Computed values

- Ba$_{3}$CaSi$_{2}$O$_{8}$ (#164): r2SCAN volume 15 A^3/atom
- CaCr$_{6}$Sn (#63): r2SCAN formation enthalpy -0.1 eV/atom
- Na$_{2}$Mg$_{3}$Pb$_{2}$ (#11): r2SCAN ρ 4.88 g/cm^3, E$_{coh}$ 2.04 eV/atom, DOS(E$_{F}$) 0.073 per eV per atom
- CuGeNbO5 (P21/c), no spin: r2SCAN computed smallest direct gap 2.01 eV